{"compound": "hexagonal SiC", "space_group": "P6₃mc", "system": "substitutional Be on the Si site at the C core of the basal 90° Shockley partial dislocation, 4H polytype, Burgers vector 1/3⟨1-100⟩, line along ⟨11-20⟩, glide plane (0001), core structure: glide set, with the double-period reconstruction, one defect per 12.3 Å of line", "method": "HSE06 on r²SCAN geometries", "remark": "not checked against measurements", "thermodynamically stable defect charge state at the core, midgap Fermi level [e]": -1, "thermodynamically stable defect charge state in bulk, midgap Fermi level [e]": -2, "charge transition level ε(0/-1) at the dislocation core, relative to the bulk VBM [eV]": 1.18, "charge transition level ε(-1/-2) at the dislocation core, relative to the bulk VBM [eV]": 2.04, "charge transition level ε(0/-1) in the bulk, relative to the VBM [eV]": 0.26, "charge transition level ε(-1/-2) in the bulk, relative to the VBM [eV]": 1.12}
{"compound": "hexagonal AlN", "space_group": "P6₃mc", "system": "interstitial Na at the threading screw (c-type) dislocation, pure screw, b = [0001] along its own line, minimum-energy core found, single defect in a cell 10.0 Å long along the line", "method": "HSE06 on r²SCAN geometries", "remark": "not checked against measurements", "thermodynamically stable defect charge state at the core, midgap Fermi level [e]": -1, "thermodynamically stable defect charge state in bulk, midgap Fermi level [e]": 1, "charge transition level ε(+1/-1) at the dislocation core, relative to the bulk VBM [eV]": 2.72, "charge transition level ε(+1/-1) in the bulk, relative to the VBM [eV]": 5.30}
{"compound": "cubic Si", "space_group": "Fd-3m", "system": "substitutional Mn on the Si site at the 30° Shockley partial dislocation, Burgers vector 1/6⟨112⟩, line along ⟨110⟩, glide plane (111), core structure: glide set, with its core atoms paired along the line, one defect per 15.4 Å of line", "method": "HSE06 on r²SCAN geometries", "remark": "not checked against measurements", "thermodynamically stable defect charge state at the core, midgap Fermi level [e]": -1, "thermodynamically stable defect charge state in bulk, midgap Fermi level [e]": 0.00, "charge transition level ε(0/-1) at the dislocation core, relative to the bulk VBM [eV]": 0.49, "charge transition level ε(+1/0) in the bulk, relative to the VBM [eV]": 0.26, "charge transition level ε(0/-1) in the bulk, relative to the VBM [eV]": 0.61, "charge transition level ε(-1/-2) in the bulk, relative to the VBM [eV]": 1.00}
{"compound": "added cobalt atom in amorphous SiO₂ of normal density made by bond switching", "system": "EF at midgap", "method": "r²SCAN", "remark": "not checked against measurements; the glass is a bond-switching model", "equilibrium charge state [e]": 1}